DFT results

| crystal | symmetry | system | theory | result |
|---|---|---|---|---|
| AuAlTe2 | I4/mcm, tetragonal | constrained to the AuGaTe2 lattice | DFT-LDA | calculated band gap 0.00 eV |
| InAl2PAs2 | I-4m2 | at 2 GPa | GW (G0W0 from PBEsol) | calculated band gap 1.85 eV |
| Co2AgAu | P-6m2, hexagonal | +0.75% uniaxial strain parallel to [1-100] | DFT (PBEsol) | mean transverse strain -0.276 % |
| Bi3SbTe6 | - | sheet | DFT (PBE) | formation energy -0.19 eV/atom |